Q: What does TASK give for orthorhombic Ni5Si (Cmmm) (alternating spin-up and spin-down (100) planes)?
A: The computed band gap is 0.00 eV.

Q: What does TM give for tetragonal NbTe4 (niobium tetratelluride) (P4/mcc) (under uniaxial strain of +2.25% in the [001] direction, other dimensions fixed)?
A: The total energy per atom referenced to zero strain is 3.860 meV/atom and the uniaxial stress (tension positive) is 2.043 GPa.

Q: What does WC give for cubic SrP (Fm-3m)?
A: The computed band gap is 0.00 eV.

Task: estimate the HSEsol result for trigonal Hf6PdSn (P3).
Answer: computed band gap 0.00 eV

Q: What does r2SCAN meta-GGA give for tetragonal FePt2Ni (P4/mmm) (ε_biax = +1.5% in the (001) plane)?
A: The electronic density of states near the Fermi level (within about 0.2 eV) is 0.580 states/eV per atom, the average electron speed at the Fermi level is 4.249 10⁵ m/s, the spin polarization near EF is -56.98 %, the largest on-site spin moment is 3.508 μB, the total energy per atom referenced to zero strain is 5.502 meV/atom and the mean biaxial stress (tension positive) is 4.262 GPa.

Q: What does PET-OMat-S (machine-learned potential) give for monoclinic Mo5Ag3 (C2/m)?
A: The bulk modulus B is 177 GPa.

Q: What does DFT (PBEsol) give for tetragonal LaSbS (P4/nmm)?
A: The computed band gap is 0.00 eV.

Task: estimate the MACE-MPA-0 (machine-learned potential) result for cubic CrPt2Sn (Fm-3m) (remark: not the ground state; without LO-TO splitting).
Answer: highest optical phonon frequency at Γ 169 cm^-1

Q: What does PET-OMat-S+D3(BJ) (machine-learned potential) give for hexagonal Ca3As2 (calcium arsenide) (P63/mmc)?
A: The single-crystal elastic constant C44 is 17.52 GPa, the Hill-averaged Poisson ratio is 0.311, the longitudinal wave speed cL in a polycrystal is 4.601 km s⁻¹, the polycrystalline transverse sound velocity is 2.410 km s⁻¹ and the elastic Debye temperature θD is 252.8 K.

Task: estimate the HSE06+D3(BJ) result for C5H5NO3 (Pnma) (at 4 GPa).
Answer: computed band gap 4.71 eV

Q: What does optB88-vdW give for tetragonal BaFeMnP2 (I-4m2) (remark: doubtful: it includes the strain energy of another functional's geometry)?
A: The formation energy is -0.84 eV atom⁻¹.

Task: estimate the DFT (PBEsol) result for tetragonal BiTe (bismuth monotelluride) (P4/mmm).
Answer: electronic density of states near the Fermi level (within about 0.4 eV) 0.482 states/eV per atom and energy relative to the rock-salt phase 0.89 meV/atom